| Formula | Symmetry | Method | Volume [Å3/atom] |
|---|---|---|---|
| barium strontium titanium oxide BaSrTi<sub>2</sub>O<sub>6</sub> | Fm-3m | WC | 12 |